DFT results

PBEsol gives polar orthorhombic HfO2 (space group 29) with cation-site Ba at 3.12% and compensating O vacancies on 1.56% of the O sublattice (film constrained in plane to the (001) net of the polar phase, biaxially strained by -1%, own lowest-energy orientation, alloy modeled by one Hf31BaO63 SQS) (remark: not checked against measurements) a calculated VBM–CBM gap (counting any defect levels) of 3.97 eV.

HSE06 on r²SCAN+rVV10 geometries predicts that layered hexagonal (held flat) AlN with Mg on 25% of the cation sites and Si on 25% of the cation sites (stress-free, one quasi-random Al24Mg12Si12N48 cell) (remark: this method missed its lab check) has a calculated VBM–CBM gap (counting any defect levels) of 3.43 eV.

HSE06 on r²SCAN+rVV10 geometries gives monoclinic (P21/c) Hf0.5Zr0.5O2 with Sr on 6.25% of the cation sites and compensating vacancies on 3.12% of the O sites (clamped to the polar phase's (111) plane at 0% biaxial strain, in its own lowest orientation, one quasi-random Hf15Zr15Sr2O62 cell) (remark: not checked against measurements; the monoclinic phase is strongly distorted) a calculated VBM–CBM gap (counting any defect levels) of 5.20 eV.

HSE06 on r²SCAN+rVV10 geometries predicts that wurtzite AlN with a Sc cation site fraction of 33.3% and every dopant column along c fully occupied (Al32Sc16N48 cell at zero stress, most favorable ferroelectric switching path found without constraints in 48 formula units) has a calculated VBM–CBM gap (at the transition state) of 3.93 eV.